Computed values

With r²SCAN on r²SCAN+rVV10 geometries, we obtain for a surface Pt atom (bonded to 9 Pt, and to C and Ni of the adsorbate; 0.1 Å above the adsorbate-free surface's top heavy atom) beside the adsorbed product of the step Ni(CO)4 → Ni(CO)3* + CO* on pristine Pt(111) (coverage 0.94 per nm²) (remark: the program warned about the relaxation's electronic state; the product may have lower forms) a ground-state Bader charge of Pt of -0.05 e and a final-state Bader charge of Pt, including the core-hole charge of 0.03 e.